Calculated properties

PBE+rVV10L run on HfSiCSn (R3m, rhombohedral) (remark: doubtful: it includes the strain energy of another functional's geometry) finished: formation enthalpy = 0.2 eV per atom
LDA run on CoCuGa3 (P3m1, trigonal) (remark: doubtful: it includes the strain energy of another functional's geometry) finished: formation enthalpy = -0.3 eV per atom
PBE run on ScBi2FeO6 (C2/m, monoclinic) (remark: doubtful: it includes the strain energy of another functional's geometry) finished: formation enthalpy = -1.6 eV per atom
PET-OMAD-S (machine-learned potential) run on ordered Si0.5Ge0.2Sn0.3 (R3m, rhombohedral) finished: formation enthalpy = 0.1 eV per atom